DFT results

HSE06 ΔSCF on r2SCAN+rVV10 geometries gives a surface Y atom (bonded to 6 O, and to Cl of the adsorbate; 1.6 Å below the adsorbate-free surface's top heavy atom) beside the adsorbed product of the step O-H* + HfCl4 → O-HfCl3* + HCl on Y2O3(111) (bixbyite, hydroxylated, bridging OH: 3.1 nm⁻²) (0.52 nm⁻² coverage) (remark: its lab check passed, but had no case like this; the product may have lower forms; less sure for a transition metal in a compound) an EB(Y 3d5/2) − EB(substrate Y 3d5/2) of 0.24 eV.